| Compound | Case | Theory | Remark | +2/+1 CTL relative to the In<sub>0.5</sub>Ga<sub>0.5</sub>As VBM [eV] |
|---|---|---|---|---|
| Ga dangling bond (backed by three As) with Si in place of the Ga near the interface of Al2O3 on In0.5Ga0.5As(110) | 1.1 Å into In<sub>0.5</sub>Ga<sub>0.5</sub>As from interface 1 (top (110) face of In<sub>0.5</sub>Ga<sub>0.5</sub>As, in contact with Al<sub>2</sub>O<sub>3</sub>) | r²SCAN | one site in one model; one charge is only metastable; the same calculation in HSE06 missed its lab check | -0.22 |